At the r2SCAN+rVV10 level, the (212) surface of Cu2PtGa (P4/mmm) shows a work function φ of 4.8 eV.

At the r2SCAN+rVV10 level, the (0001) surface of K3Ti8Sb6Te4 (R-3m) shows a work function φ of 3.0 eV.

According to r2SCAN, PdTi₈As₄Te₈ (0001) (R3̄m) has a work function φ of 4.8 eV.

According to r2SCAN, Ta₇N₉ (011) (Immm) has a work function φ of 4.0 eV.

At the r2SCAN level, the (10-14) surface of Sr3Ru2O9 (R-3m) shows a work function φ of 5.3 eV.

According to r2SCAN, Sm₂IrB₃ (101̄1) (P6/mmm) has a work function φ of 2.8 eV.

According to r2SCAN+rVV10, the (0001) surface of BaSrIr (R-3m) has a work function φ of 2.2 eV.

At the r2SCAN level, Hf₃GaN (010) (Cmcm) shows a work function φ of 4.9 eV.

According to r2SCAN, LaNiZn (100) (Pnma) (without spin polarization) has a work function φ of 2.5 eV.

According to r2SCAN, CuMnSe₂ (100) (I4̄2d) has a work function φ of 5.8 eV.

At the r2SCAN level, the (001) surface of Rh4Ga2Al3 (I4/mmm) shows a work function φ of 3.7 eV.

At the r2SCAN+rVV10 level, AuNb₂S₄ (0001) (R3̄m) shows a work function φ of 5.9 eV.

At the r2SCAN+rVV10 level, titanium diantimonide (100) (Pnma) shows a work function φ of 4.7 eV.

At the r2SCAN level, the (110) surface of V3S (I-42m) shows a work function φ of 3.5 eV.

At the r2SCAN level, the (001) surface of Ru2PtZn6 (I4/mmm) shows a work function φ of 4.0 eV.

According to r2SCAN, Li₅Au₆Al (121) (P2/m) has a work function φ of 4.0 eV.